InSbSeTe2, nanosheet by HSE06 => computed minimum direct band gap 1.395 eV
ordered SiAs0.5P0.5, nanosheet, +2% biaxial strain in its plane by HSE06 => computed minimum direct band gap 2.392 eV
CsRbBr8 [Pc], on the lattice of CsRbI8 by LDA => computed minimum direct band gap 1.794 eV
orthorhombic BaCl2 [Pnma], -1.2% biaxial strain in the (001) plane by PBEsol => computed minimum direct band gap 4.785 eV